4H-SiC in P6₃mc, No. 186, Ga_{Si}–Cᵢ, 4H polytype, charge 0, spin 1/2, on the quasi-cubic site of Si, about Cs symmetry, nucleus: Si with 5 C at 1.84 to 1.98 Å, 1.97 Å from the atom with the most spin by HSE (remark: the isotropic part lacks core polarization) → Si-29 contact hyperfine constant 34.6 MHz, axial component b of the ²⁹Si hyperfine tensor (A∥ = a + 2b) 1.87 MHz
Si, Bi_{Si}–Siᵢ, charge 0, spin 1/2, about Cs symmetry, nucleus: Si with 4 Si at 2.33 to 2.41 Å, 3.22 Å from the atom with the most spin, mean of 2 alike by HSE (remark: the isotropic part lacks core polarization) → Si-29 contact hyperfine constant -21.0 MHz, axial component b of the ²⁹Si hyperfine tensor (A∥ = a + 2b) -0.85 MHz